Computed values

an extra He atom in amorphous Ta4N5 (mean over cells, at the highest saddle of the easiest endless path) was studied in DFT-r2SCAN (remark: a learned potential made the glass), where its d_min(He–host) equals 1.90 Å and its coordination of He equals 6.